Computed values

r2SCAN+rVV10//rev-vdW-DF2 run on Ru(EtCp)2 adsorbed on Ru(10-15) precovered with 5.9 NH per nm², 1.69 nm² cell (remark: the same calculation in rev-vdW-DF2 missed its lab check on clean surfaces; the layer rearranges into a higher form than its reference, and a lower one may exist; an adsorbate's ring lies on the surface, and has nearly left its metal; an adsorbed state may be short-lived; the search may have missed a lower arrangement of the layer) finished: adsorption energy (negative values indicate binding) = -1.69 eV, adsorption energy relative to that on the clean surface (positive = destabilized) = 1.95 eV